Calculated properties

AlNi₂Cu₅ (C2/m, no. 12) by r2SCAN -> Al-site bond length averaged over the 12 nearest neighbours 2.532 Å
Al₃RhCo₄Ir₄ (P2/m, no. 10) by r2SCAN -> Al-site bond length averaged over the 12 nearest neighbours 2.685 Å